First-principles data

crystal, symmetry, case, theory, remark, result
Ta5W, Cmmm, -, EAM (force field), -, volume per atom 18 Å³/atom
Bi2S2Te, R-3m, -, LDA, doubtful, direction-averaged hole mass mh (harmonic mean) 2.084 mₑ
FeSi-type PtAl, -, "substitutional cobalt impurity at the platinum site, site fraction 1/32", r2SCAN, doubtful, density of states within about 0.4 eV of the Fermi energy 0.233 states/eV per atom
Rh2Co5, R-3m, "(11-20)-oriented surface, 5.1 Å thin film", r2SCAN, -, surface energy γ 2.3 J m⁻²
Hf4Zr2C5, R-3m, "substitutional niobium impurity at the hafnium site (site 1 of 2), site fraction 1/12", r2SCAN, -, substitutional energy 0.3 eV
ordered HfTa0.5Nb0.5C2, I4/mmm, "neutral vacant hafnium site, vs. pure elements, 32 atoms/cell", LAK, doubtful: it includes the strain energy of another functional's geometry, formation enthalpy 6.5 eV
ordered Cd0.125Hg0.125Zn0.75Te, Cm, "neutral vacant tellurium site (site 2 of 8), vs. pure elements, 32 atoms/cell", HSE06, -, formation enthalpy 3.2 eV
Ta2Ru, I4/mmm, "(001)-oriented surface, 9.7 Å thin film", HISS+SOC, -, calculated E_gap 0.0 eV
HfNiP, Pnma, "neutral nickel antisite on the phosphorus site, 24-site supercell", HSE12s, -, density of states within about 0.4 eV of the Fermi energy 0.396 states/eV per atom
HfCo6Si6, P6/mmm, "(10-11) surface, 3.7 Å film", PBEsol, -, E_vac − EF 4.8 eV
KLaSn2O6, I-42m, -, MACE-MPA-0 (machine-learned potential), -, volume per atom 14 Å³/atom
L12 NbRu3, Pm-3m, "Cd substituting for Ru, 1 in 24", HSE06, doubtful, substitutional energy 0.7 eV
Pt7Cu, Fm-3m, "Bi substituting for Cu, 1 in 4", r2SCAN, -, a-axis lattice constant 7.870 Å; average nearest-neighbor distance at the 12-coordinate dopant site 2.871 Å; atomic volume change ΔΩ/Ω0 2.504 %
Cu3BiSe4, Pmn21, -, SevenNet-l3i5 (machine-learned potential), -, lowest optical phonon frequency at Γ (imaginary shown as negative) 25.21 1/cm
HfTaVC2, R3m, "(11-20)-oriented surface, 4.7 Å thin film", HSE03, doubtful: it includes the strain energy of another functional's geometry, surface energy γ 3.2 J m⁻²
Cu2CdSnS2Se2, Fmm2, "Ga substituting for Sn, 1 in 4", HSE06, -, calculated E_LUMO − E_HOMO 0.000 eV